Computed values

According to r²SCAN+rVV10, HgCd3Se4 (space group P-4m2) has a ρ of 6.21 g/cm^3, a ΔE vs. competing phases of 9 meV/atom and an energy of cohesion of 2.53 eV/atom.
According to DFT (r2SCAN), ZrCdTl6 (space group P4/mmm) has a ρ of 11.14 g/cm^3, a ΔE vs. competing phases of 118 meV/atom, an energy of cohesion of 2.34 eV/atom and an electronic DOS g(EF) of 0.50 per eV per atom.
At the DFT (r2SCAN) level, Li3BO (space group R-3m) shows a ρ of 1.94 g/cm^3, a ΔE vs. competing phases of 33 meV/atom, an energy of cohesion of 4.00 eV/atom and an electronic DOS g(EF) of 0.04 per eV per atom.
According to DFT (r2SCAN), Fe5NiB2 (space group Amm2) has a ρ of 7.51 g/cm^3, an energy of cohesion of 5.19 eV/atom and an electronic DOS g(EF) of 0.679 per eV per atom.
At the DFT (r2SCAN) level, InAlF4 (space group Cc) shows a ρ of 4.42 g/cm^3, a ΔE vs. competing phases of 15 meV/atom and an energy of cohesion of 4.76 eV/atom.
At the DFT (r2SCAN) level, Hf7ZrO16 (space group P-1) shows a ρ of 9.55 g/cm^3, a ΔE vs. competing phases of 0 meV/atom and an energy of cohesion of 7.78 eV/atom.
Experimentally, Li2BaSiSe4 (I-42m) has a density of 4.16 g/cm³ (tetragonal, calculated from X-ray cell). At the r²SCAN+rVV10 level, Li2BaSiSe4 (space group I-42m) shows a ρ of 4.14 g/cm^3, a ΔE vs. competing phases of -17 meV/atom and an energy of cohesion of 4.06 eV/atom.
At the r²SCAN+U level, Rb2Ni2Cr3O12 (space group P2_13) shows a ρ of 3.86 g/cm^3 and a ΔE vs. competing phases of -13 meV/atom.
At the DFT (r2SCAN) level, Rh2WO6 (space group P-31m) shows a ρ of 8.60 g/cm^3, a ΔE vs. competing phases of 55 meV/atom and an energy of cohesion of 5.46 eV/atom.
According to DFT (r2SCAN), ScHf2NbMo2C6 (space group R-3m) has a ρ of 9.24 g/cm^3, an energy of cohesion of 7.34 eV/atom and an electronic DOS g(EF) of 0.335 per eV per atom.
According to r²SCAN+rVV10, WRe2Te4 (space group P-1) has a ρ of 10.04 g/cm^3, a ΔE vs. competing phases of -11 meV/atom and an energy of cohesion of 5.07 eV/atom.
According to r²SCAN+U+rVV10, MnZr2Cl6 (space group P-3m1) has a ρ of 3.83 g/cm^3 and a ΔE vs. competing phases of 23 meV/atom.
According to r²SCAN+U, BeNiO3 (space group P6_3/mmc) has a ρ of 4.18 g/cm^3 and a ΔE vs. competing phases of 148 meV/atom.
At the DFT (r2SCAN) level, Sc5TiB8O2 (space group P2/m) shows a ρ of 4.08 g/cm^3, a ΔE vs. competing phases of 13 meV/atom, an energy of cohesion of 6.54 eV/atom and an electronic DOS g(EF) of 0.21 per eV per atom.
According to r²SCAN+rVV10, MgCN2 (space group I-42d) has a ρ of 3.52 g/cm^3, a ΔE vs. competing phases of 538 meV/atom and an energy of cohesion of 5.03 eV/atom.
At the r²SCAN+rVV10 level, K4Sr28Pb11Bi28 (space group P23) shows a ρ of 6.41 g/cm^3, a ΔE vs. competing phases of 131 meV/atom and an energy of cohesion of 3.03 eV/atom.